When AlCoGeMn3 [P4mm] is calculated with r²SCAN, the max. atomic moment is 3.65 μ_B, the magnetisation μ_0M is 1.74 T, the magnitude of the spin polarization at the Fermi level is 4 % and the energy change from FM to the most stable non-FM ordering is 32 meV per magnetic atom. When Ca2MoNiO6 [P-1] is calculated with r2SCAN+U, the max. atomic moment is 1.67 μ_B, the magnetisation μ_0M is 0.00 T and the energy change from FM to the most stable non-FM ordering is -6 meV per magnetic atom. When In2NiSb3 [I4cm] is calculated with r2SCAN+rVV10, the formation energy per atom is 0.05 eV/atom. When Cu2MoO3 [P21/m] is calculated with r²SCAN, the formation energy per atom is -1.33 eV/atom. When FMoO4Sc [P4/nmm] is calculated with HSE, the atomic volume is 14.8 Å³/atom. When CoMgO3Pd [R3m] is calculated with r2SCAN+U, the formation energy per atom is -1.55 eV/atom. When Cr4CH3 [Pm-3m] is calculated with OFR2, the calculated density is 6.30 g/cm3 and the density of states at the Fermi level is 0.38 per eV per atom. We ran r²SCAN on Cr3H12KMn [P1] and found that its max. atomic moment is 3.40 μ_B, its magnetisation μ_0M is 0.00 T and its energy change from FM to the most stable non-FM ordering is -81 meV per magnetic atom.